Simulation summary

The (010) surface plane of sodium platinum sulfide (Na2PtS2) (No. 71) (film 6.6 angstroms in thickness) was studied in PBEsol, where its valence band maximum below the vacuum level equals 4.6 eV. Within BEEF-vdW, intermetallic TiPd2In (No. 194) (remark: doubtful: it includes the strain energy of another functional's geometry) is found to have a formation energy from the elements of -0.4 eV/atom. The (11-20) surface plane of intermetallic BaNiCu2 (No. 166) (film 4.2 angstroms in thickness) was studied in vdW-DF3-opt1, where its work function Φ equals 3.6 eV. Within MACE-MPA-0 (machine-learned potential), intermetallic TiMoCoAl (No. 216) is found to have an elastic modulus C11 of 202.5 GPa, an elastic modulus C12 of 175.1 GPa and an elastic modulus C44 of -15.54 GPa.